First-principles data

Task: estimate the r2SCAN meta-GGA result for the (110) surface of NbRu2RhAl2 (space group P4mm) (8.6 Å film).
Answer: density of states N(E) averaged over approximately E_F ± 0.2 eV 0.547 states/eV per atom

Task: estimate the SevenNet-0+D3(BJ) (machine-learned potential) result for the strontium titanium platinum oxide Sr₂TiPtO₆ (space group I4/m).
Answer: atomic volume 12.2 Å³/atom

Q: What does DFT (PBEsol) give for intermetallic LaYAuZn (space group P4mm)?
A: The bulk modulus B is 70 GPa.

Task: estimate the PET-OMat-S (machine-learned potential) result for a neutral Bi vacancy in KP2BiS6 (space group P21) (40-atom cell, from the pure elements).
Answer: energy of formation 2.63 eV

Q: What does r2SCAN meta-GGA give for a silver-for-palladium substitution (Ag_Pd) (next to 2 In and 10 Pd) in intermetallic Pd₅In (space group R32) (substitution level 1/20) (remark: doubtful)?
A: The density of states N(E) averaged over approximately E_F ± 0.4 eV is 0.742 states/eV per atom.

Q: What does DFT (PBEsol) give for an indium-for-tin substitution (In_Sn) in SnSiTe₃ (space group P1̄) (substitution level 1/6)?
A: The ΔE_sub is 0.12 eV.

Q: What does PBEsol+DMFT give for a germanium-for-iron substitution (Ge_Fe) in cubic perovskite strontium ferrate(IV) (with 12.5% germanium)?
A: The maximum long-time d-shell magnetic moment in the paramagnetic phase is 4.028 Bohr magnetons and the instantaneous d-shell moment (maximum over sites) is 4.149 Bohr magnetons.

Q: What does DFT-LDA give for a neutral indium vacancy defect (Vac_In) in francium silver indium chloride Fr₂AgInCl₆ (space group Fm3̄m) (supercell size: 40 atoms) (remark: doubtful: the moment doesn't fit the electron count, so bands are partly filled on this k-mesh)?
A: The net μ_spin per cell is 1.634 Bohr magnetons and the highest spin moment of any atom is 0.176 Bohr magnetons.

Task: estimate the r2SCAN meta-GGA result for the (100) surface of TaCo4Ga3 (space group I4/mmm) (10.2 Å film).
Answer: magnetic moment per atom 0.40 μB/atom

Q: What does HISS give for the magnesium cadmium zinc selenide MgCdZnSe₃ (space group P3m1)?
A: The effective mass of electrons is 0.15 mₑ.

Task: estimate the DFT (PBEsol) result for Cd2Si2P3As (space group C2).
Answer: formation energy -0.18 eV atom⁻¹

Q: What does HSE03 give for Ti₂HfCN₂ (space group P3̄m1)?
A: The single-crystal elastic constant C33 is 523.3 GPa, the single-crystal elastic constant C44 is 210.9 GPa and the ν_VRH is 0.213.